With ωB97M-V//ωB97X-D3(BJ), we obtain for gaseous Zr(OMe)3(NCMe) (name: (acetonitrile)trimethoxozirconium) (remark: not checked against measurements) an electron affinity E(optimized neutral) − E(optimized anion) of 1.52 eV.
Calculations on gaseous ZrH2 (name: zirconium dihydride) with B2GP-PLYP-D3(BJ)//ωB97X-D3(BJ) (remark: this method's mean absolute error is over its lab check's limit; spin-contaminated) yield an electron affinity E(optimized neutral) − E(optimized anion) of 0.58 eV.
With PBE0-D3(BJ)//ωB97X-D3(BJ), we obtain for gaseous SiCpF2 (name: (cyclopentadienyl)difluorosilicon) (remark: not checked against measurements) an electron affinity E(optimized neutral) − E(optimized anion) of 2.12 eV and a vertical detachment energy of the anion of 2.89 eV.
Calculations on gaseous Mn(CO)(PH3) (name: carbonyl(phosphine)manganese) with ωB97M-V//ωB97X-D3(BJ) (remark: not checked against measurements; spin-contaminated) yield an electron affinity E(optimized neutral) − E(optimized anion) of 0.64 eV.
With r2SCAN-D4//ωB97X-D3(BJ), we obtain for gaseous S(NMe2)2 (name: bis(dimethylamido)sulfur) (remark: not checked against measurements; the ion is at best metastable) an AEA (anion consists of loosely bound fragments) of -0.16 eV and a negative-ion vertical detachment energy (ion made up of loosely held fragments) of 2.02 eV.
With ωB97M-V//ωB97X-D3(BJ), we obtain for gaseous CrO2(OtBu) (name: (tert-butoxo)dioxochromium) (remark: not checked against measurements) an electron affinity E(optimized neutral) − E(optimized anion) of 2.71 eV.
Calculations on gaseous Ti(NMe2)2(OSiH3) (name: bis(dimethylamido)(siloxo)titanium) with ωB97M-V//ωB97X-D3(BJ) (remark: not checked against measurements; a ground state's spin is unsure) yield an electron affinity E(optimized neutral) − E(optimized anion) of 0.26 eV.
With r2SCAN-D4//ωB97X-D3(BJ), we obtain for gaseous ScCl3(NCMe) (name: (acetonitrile)trichloroscandium) (remark: not checked against measurements) an adiabatic electron affinity (rearranged anion) of 1.61 eV and a vertical detachment energy of the rearranged anion of 3.32 eV.
Calculations on gaseous Hf(vinyl)(NMe2)2 (name: bis(dimethylamido)(vinyl)hafnium) with ωB97M-V//ωB97X-D3(BJ) (remark: not checked against measurements) yield an electron affinity E(optimized neutral) − E(optimized anion) of 0.09 eV.
With ωB97M-V//ωB97X-D3(BJ), we obtain for gaseous B(iPr)2 (name: diisopropylboron) (remark: not checked against measurements) an electron affinity E(optimized neutral) − E(optimized anion) of 0.29 eV.
Calculations on gaseous TaF4(NCMe) (name: (acetonitrile)tetrafluorotantalum) with ωB97M-V//ωB97X-D3(BJ) (remark: not checked against measurements) yield an adiabatic electron affinity (rearranged anion) of 2.87 eV.